At the B3LYP-D4/C-PCM level, the first transition state for Si-O bond cleavage by H$_3$PO$_4$ with H$_3$O⁺ in the SiO$_2$ cluster model Si(OSiH$_3$)(OH)F-OSiH$_3$ in water (3 further explicit waters, etchant at 1 mol/L, its parts already together, associative path; at this point: Si-O forms) shows a Si-O distance (bond to the leaving group) of 1.640 Å, a magnitude of the imaginary frequency of 95 cm-1, a Si-O distance (forming bond) of 2.199 Å and an angle between the forming bond and the bond to the leaving group of 84 degrees.